Computed values

| Formula | Symmetry | System | Method | Remark | Result |
|---|---|---|---|---|---|
| alpha-Al2O3 | R-3c | (Hf_Al–Zr_Al) defect complex, lowest-energy configuration for each charge state | DD-r2SCAN | not checked against measurements | Ω_rel at q = 0 22.6 Å3; formation energy sensitivity to equibiaxial tensile strain in the (001) plane for the defect with charge 0, ∂E_form/∂ε -765 meV/%; slope of defect formation energy vs. axial tensile strain, uniaxial stress in the [100] direction, q = 0 -270 meV/% |
| the reaction Zr(cyclo[CCHCHCHCH])CpCl2* → ZrCpCl2* + cyclo[CCHCHCHCH]* on Si-terminated ZrSi2(021) (axes c < a < b) | - | - | RPBE//rev-vdW-DF2 | the saddle has no imaginary mode on a rigid slab; the barrier may be too low, as DFT didn't follow the whole path; DFT didn't follow the whole path | forward barrier E_a,fwd, referenced to the adsorbed reactant 1.50 eV |
| SnS-type Janus monolayer SnGeS2 having Ge–S atoms on the top face and Sn–S atoms on the bottom face | - | initialized with a polar distortion and relaxed | HSE06 on r2SCAN+rVV10 geometries | not checked against measurements | valence band maximum at the Γ point with respect to the top-surface vacuum level -5.598 eV; E_CBM(Y) − E_vac (top side) -3.562 eV |
| the aqueous cleavage of the Si-Si bond of SiH(SiH3)2-SiH3 (a cluster model of silicon) by OH⁻ | - | 6 further explicit waters, etchant at 1 mol/L, associative path | PBE0-D3(BJ)/SMD//B3LYP-D4 | this method missed its lab check | Gibbs free energy of association of the separated reactants into the reactant complex at 25 °C 29.3 kJ/mol; ΔG‡(TS1) vs. separated reactants (Si–O formation, 25 °C) 53.4 kJ/mol; Gibbs energy change from the separated reactants to the first intermediate (adduct) at 25 °C 33.6 kJ/mol; free energy of the second transition state (Si–Si bond breaking) with respect to the isolated reactants at 25 °C 64.3 kJ/mol; ΔG(IM2) relative to isolated reactants (bond cleaved, new group on central atom, T = 25 °C) 51.8 kJ/mol; TS3 free energy referenced to the free reactants (H transfer, 25 °C) 49.3 kJ/mol |
| 4H-SiC | P63mc | (B_C–P_Si) defect complex, 4H polytype, charge +1, spin 1/2, on the quasi-cubic site of C and the quasi-cubic site of Si, about C1 symmetry, nucleus: B with 1 P at 1.87 Å and 3 Si at 1.95 to 2.02 Å, part of the defect and with the most spin | HSE06 hybrid DFT | - | nuclear quadrupole coupling constant of ¹¹B 1.54 MHz; η_EFG 0.77; ∫(ρ↑ − ρ↓) dV over the atom's Voronoi cell 0.309 electrons; net s-electron spin within the atom's projector augmented-wave sphere 0.010 electrons; p-orbital spin population in the atom's PAW sphere 0.178 electrons |
| a-In-Ga-O (cation ratio In:Ga = 1:5) | - | In atom (with a share of the trapped electrons; neighbours O at 2.12, 2.14, 2.17 and 2.29 Å; nearest metal Ga at 2.66 Å; 1.8 Å from the defect) at an O vacancy (charge 0; the missing O was bonded to 1 In and 2 Ga; nearest metals Ga at 1.5 Å, In at 1.8 Å, Ga at 2.3 Å, Ga at 3.2 Å and Ga at 3.4 Å) | r2SCAN meta-GGA | a learned potential made the glass | change in atomic-sphere s occupancy Δn_s (same atom, with the defect minus without) 0.10 |
| monoclinic HfO2 | P21/c | N on O's site next to Ta on Hf's site, charge -1, spin 1/2, on the O site with 4 Hf at a mean 2.20 Å, about C1 symmetry, nucleus: Ta with 6 O at 2.05 to 2.24 Å and 1 N at 2.12 Å, part of the defect and with the most spin | HSE06 hybrid DFT | transition-metal guests' couplings missed their lab check; the orbital term is left out, and may be large; the isotropic part lacks core polarization; in a test radical the isotropic part was over 25% off the all-electron value | tantalum-181 axial hyperfine constant (A∥ − a)/2 -66.6 MHz |
| a-Ga-Zn-O (cation ratio Ga:Zn = 1:1) | - | O atom (bonded to 2 Ga and 1 Zn; 2.67 Å from the defect) at an O vacancy holding two H (charge 0; as two H on metals; the missing O was bonded to 2 Ga and 1 Zn; nearest metals Ga at 1.7 Å, Ga at 2.9 Å, Ga at 3.1 Å, Zn at 3.6 Å and Ga at 3.7 Å) | HSE06 on r2SCAN geometries | such values missed their lab check; a learned potential made the glass; includes a lasting rearrangement of the glass | NQCC C_Q for ¹⁷O 5.54 MHz |
| reaction HI* → H* + I* on Si-terminated TaSi2(10-12) precovered with 6.5 I per nm² | - | periodic surface cell of 1.53 square nanometres | rev-vdW-DF2 | the barrier may be too high, as the path starts above the reactants' lowest state; the layer rearranges into a higher form than its reference, and a lower one may exist; the search may have missed a lower arrangement of the layer | length of the breaking I-H bond in the transition state 2.15 Å; modulus of the imaginary harmonic frequency of the transition structure on a rigid slab 483 cm⁻¹; net Bader charge of the adsorbate at the transition state -0.66 e; ZPE(TS) − ZPE(reactant state) -0.04 eV |
| the reaction RhCp(CO)2* → Rh(cyclo[CCHCHCHCH])(CO)2* + H* on Rh(211) precovered with 11.2 H per nm² | - | 1.78 nm² cell | rev-vdW-DF2 | this method missed its lab check on clean surfaces' barriers; the barrier may be too low, as DFT didn't follow the whole path; DFT didn't follow the whole path; the saddle is mainly another motion than the bond's breaking | apparent activation energy relative to the gas-phase reactant -2.95 eV |
| α-cristobalite SiO2(101) slab bearing 4.9 single silanols (≡Si-OH) per square nanometer of surface | - | band of the Hf-N stretch of N bonded to two C and Hf (mixed with the skeletal bend at N bonded to two C and Hf; the lower in wavenumber of 2 such; one mode per cell) at the reacting site before the step O-Hf(C5H5)(NMe2)2* → O-HfH(C5H5)(NMe2)* + MeN=CH2 (earlier: HfCp(NMe2)3 binds at O-H and loses NMe2 as HNMe2), slab model with a cell area of 1.6 nm² | rev-vdW-DF2 | not checked against measurements | absolute IR intensity A per cell (E-field perpendicular to the surface) 0.2 km/mol |
| hydroxylated wurtzite ZnO(0001), with 5.6 bridging OH per nm² | - | N atom (in C4H13N2OSn; bonded to 2 C and Sn) of the adsorbed product of the step O-Sn(NMe2)3* + H2O → O-Sn(NMe2)2(OH)* + HNMe2 (earlier: Sn(NMe2)4 binds at O-H and loses NMe2 as HNMe2), coverage 0.92 per nm² | r2SCAN ΔSCF on r2SCAN+rVV10 geometries | its lab check passed, but had no case like this; the slab has an unscreened polarization field; the slab's own field lowers the top's lines by roughly 0.2 eV against the substrate's; the product may have lower forms | N 1s BE (vs. E_vac of the adsorbate-free surface, one-point calibration to experiment) 401.07 eV |
| amorphous SiO_x (x = 1.75) in a supercell of composition Si40O70 | - | reaction Si-O + H2 → Si-H + H-O of one molecule with one Si-O bond, 3-bond average, typical sites | r2SCAN on r2SCAN+rVV10 geometries | the same calculation in r2SCAN+rVV10 missed its lab check on reaction energies; the glass is a bond-switching model | reaction energy relative to the gas-phase molecule and the pristine glass (negative = exothermic) 1.82 eV |
| reaction Al(C2H5)2(dmap)* → Al(C2H5)(dmap)* + C2H5* on Al/Cu-terminated θ-CuAl2(101) | - | dmap: 1-dimethylamino-2-propoxide | RPBE//rev-vdW-DF2 | - | forward barrier E_a,fwd, referenced to the adsorbed reactant 0.67 eV; apparent activation energy relative to the gas-phase reactant 0.72 eV |
| orthorhombic TiSi2 | Cmcm | Pt diffusion by exchange with a vacancy, Si-site substitution plus Si vacancy, a < c < b cell convention | PBEsol on r2SCAN geometries | not checked against measurements; activation energies built on it missed their lab check | migration energy in the (010) plane 1.33 eV; upper-bound activation energy for migration in three dimensions 2.57 eV; highest saddle-point energy for solute jumps, relative to the most stable solute–vacancy pair 1.33 eV |
| β-Si3N4(0001) termination carrying 6.0 NH2 + 6.0 NH per nm² | - | Si atom (in C2H7NSi; bonded to H and N, and to N of the surface) of the adsorbed product of the step N-SiH(NMe2)2* + H → N-SiH(NMe2)* + HNMe2 (earlier: SiH(NMe2)3 binds at N-H and loses NMe2 as HNMe2), at a coverage of 0.67/nm² | PBEsol ΔSCF on r2SCAN+rVV10 geometries | its lab check passed, but had no case like this; the product may have lower forms | Si 2p3/2 BE (vs. E_vac of the adsorbate-free surface, one-point calibration to experiment) 104.59 eV; E_B(Si 2p3/2) − E_B(substrate Si 2p3/2) 0.04 eV |
| antiparallel bilayer of H-WTe2 on HfS2 sliding from AbC AcA to AbC BaB stacking | - | anion positions in capital letters, lowest plane first, strained to remove the lattice mismatch | rev-vdW-DF2 | not checked against measurements; rough, as the gap is nearly or fully closed; sensitive to the choice of valence shells | interlayer binding energy (in AbC AcA stacking) 22.20 meV/Å²; sliding barrier (out of AbC AcA stacking) 35.04 meV per unit cell; sliding barrier per area (out of AbC AcA stacking) 3.171 meV/Å²; ΔE_slide out of the AbC BaB stacking configuration 2.76 meV per unit cell; peak interlayer shear stress (out of AbC AcA stacking) 581 MPa |
| Al2O3 on Ge(001) | - | O atom (bonded to 2 Al at 1.80 to 1.96 Å and 1 Ge at 1.89 Å; 2.1 Å from the defect's centre; 1.8 Å into the amorphous Al2O3 from the interface) at a Ge dangling bond (backed by three Ge) with added F (charge 0; 0.4 Å into the amorphous Al2O3 from the interface) in a stack | PBEsol ΔSCF on HSE06 geometries | atoms' shifts narrowly missed their lab check; one small model of the interface; the defect has rebonded away from its first site | O 1s binding energy shift relative to the average inside the defect-free amorphous Al2O3 -0.48 eV; O 1s ΔBE (initial-state part, ref. mean BE inside a-Al2O3 without the defect) 0.49 eV; O 1s CLS, screening part (ref. mean line inside defect-free a-Al2O3) -0.97 eV |
| germanium dangling bond back-bonded to three germanium atoms near the interface of GeO2 with Ge(001) | - | 1.5 Å into the Ge from interface 2, total charge -1, reaction: Ge-H → H in one of that atom's back bonds | HISS | one path at one site in one model; not checked against measurements | backward barrier 0.28 eV |
| ZrHfO4 | Pc | (N_O–Si_Hf) defect complex, polar orthorhombic phase, Hf and Zr in alternate (001) planes, charge 0, spin 1/2, on the O site with 2 Hf and 1 Zr at a mean 2.11 Å, about C1 symmetry, nucleus: Zr with 6 O at 2.11 to 2.31 Å and 1 N at 2.32 Å, 2.32 Å from the atom with the most spin | HSE06 hybrid DFT | this charge is never the stable one; the isotropic part is numerically unsure by about 3 MHz; the isotropic part lacks core polarization | zirconium-91 principal hyperfine coupling (smallest in magnitude) 13.3 MHz; intermediate-magnitude principal value of the ⁹¹Zr hyperfine tensor 13.7 MHz; zirconium-91 principal hyperfine coupling (largest in magnitude) 15.0 MHz |
| RhAl | Pm-3m | Br migration by the interstitial mechanism | r2SCAN+rVV10 on rescaled r2SCAN geometries | not checked against measurements; the small cell strains the interstitial, raising its energy; the small cell strains the saddle, raising its energy | classical energy barrier to three-dimensional migration (no ZPE) 0.71 eV; activation energy for three-dimensional migration including r2SCAN zero-point energy 0.70 eV |
| Al(CH2CHCH2)I2 adsorbed on Al-terminated Ni2Al3(10-11) | - | - | detailed balance with unit sticking on optB88-vdW//rev-vdW-DF2 | the same calculation in rev-vdW-DF2 missed its lab check on binding energies | log10 of the desorption rate constant in s⁻¹ at 200 °C -16.1; log10 of the desorption rate constant in s⁻¹ at 300 °C -9.9; log10 of the desorption rate constant in s⁻¹ at 400 °C -5.5 |
| O vacancy with 2 added H atoms near the amorphous SiO2/amorphous InGaZnO4 interface | - | 6.3 Å deep in a-InGaZnO4, measured from interface 2 | r2SCAN meta-GGA | one site in one model; the passivant doesn't stay bonded at the defect; its depth differs with its charge; this method missed its lab check | r(O-H) at charge +4 0.995 Å; harmonic O-H bond-stretching frequency, q = +4 3140 cm⁻¹; O-H stretching-mode wavenumber including anharmonicity, charge state +4 2765 cm⁻¹; harmonic O-D stretch wavenumber at charge state +4 2286 cm⁻¹; anharmonic O-D stretching frequency, charge state +4 2092 cm⁻¹ |
| cleavage of SiHCl3* into SiCl3* + H* on a tetragonal MoSi2(112) slab terminated by Si and pre-covered by 1.8 C6H6 per nm² | - | periodic surface cell of 1.65 square nanometres | RPBE//rev-vdW-DF2 | only an estimate, as no saddle converged; the clean surface's cell may differ in width | change in apparent activation energy relative to the clean surface, both measured from the gas phase 0.10 eV |